| Compound | Symmetry | System | Functional | Remark | Result |
|---|---|---|---|---|---|
| monoclinic ZrO2 | P21/c | Tc on Zr's site, net spin 1 μB at charge -2 and 2 μB at charge -3 | HISS | the spin is unsure; a lower electronic state was found; one charge is never the lowest (negative U); one vibration describes it poorly; such values missed their lab check | Huang–Rhys factor in charge state -2, starting from the geometry of charge state -3 75; effective phonon energy at charge -2, -2/-3 configuration coordinate 26 meV; Huang–Rhys factor in charge state -3, starting from the geometry of charge state -2 53; effective phonon energy at charge -3, -2/-3 configuration coordinate 26 meV |
| cubic Sc2O3 | - | oxygen-site nitrogen (N_{O}), net spin 0 μB at charge +1 and 1 μB at charge 0 | r2SCAN | a lower electronic state was found; one vibration describes it poorly; such values missed their lab check | Huang–Rhys factor in charge state +1, starting from the geometry of charge state 0 22; effective phonon energy at charge +1, +1/0 configuration coordinate 71 meV; Huang–Rhys factor in charge state 0, starting from the geometry of charge state +1 75; effective phonon energy at charge 0, +1/0 configuration coordinate 45 meV |
| anatase (TiO2) | - | titanium vacancy (V_{Ti}), net spin 2 μB at charge 0 and 1 μB at charge -1, in a metastable form at charge 0 | HSE06 | one charge is never the lowest (negative U); one vibration describes it poorly; from an extrapolated curve; such values missed their lab check | Huang–Rhys factor in charge state 0, starting from the geometry of charge state -1 71 |
| wurtzite AlN | P63mc | Sc on Al's site next to interstitial H, net spin 0 μB at charge +1 and 1 μB at charge 0, in a metastable form at charge +1 | HSE06 | one charge is never the lowest (negative U); one vibration describes it poorly; such values missed their lab check | Huang–Rhys factor in charge state +1, starting from the geometry of charge state 0 18; effective phonon energy at charge +1, +1/0 configuration coordinate 210 meV; Huang–Rhys factor in charge state 0, starting from the geometry of charge state +1 27; effective phonon energy at charge 0, +1/0 configuration coordinate 50 meV |